Simulation summary

We ran r²SCAN+rVV10//rev-vdW-DF2 on the reaction Ru(CO)5* + O* → Ru(CO)4* + CO2* on Ru(0001) precovered with 5.0 O per nm² (1.59 nm² cell) (remark: the same calculation in rev-vdW-DF2 missed its lab check on clean surfaces' barriers; a ligand is bound by another atom than usual; an adsorbed state may be short-lived; the barrier may be far too high, as the path may not begin at the reactant's lowest pose) and found that its ETS − EIS, with the reactants adsorbed separately as the initial state is 2.68 eV.